- zinc-blende CdTe (F-43m), substitutional Ta impurity at the Cd site (TaCd): DD-RSH-CAM shortest Ta–Te bond length, q = +3 2.61 Å, off-center displacement of Ta (charge state +3) 0.05 Å, shortest Ta–Te bond length, q = +2 2.68 Å, off-center displacement of Ta (charge state +2) 0.04 Å, shortest Ta–Te bond length, q = +1 2.72 Å, off-center displacement of Ta (charge state +1) 0.05 Å